DFT-PBEsol gives intermetallic SrAgAl<sub>6</sub> (P4/mmm, #123) a computed bandgap energy of 0.00 eV.

DFT-r2SCAN gives a neutral P vacancy (site 3 of 4) in InAl5P4As2 (Pm) (24-atom cell, from the pure elements) a defect formation enthalpy ΔH<sub>f</sub> of 3.23 eV.